Calculated properties

DFT-r2SCAN predicts that tetragonal Pt<sub>6</sub>InSb [P4/mmm, #123] has a maximum ρλ over the transport axes of 29.5 ×10⁻¹⁶ Ω m².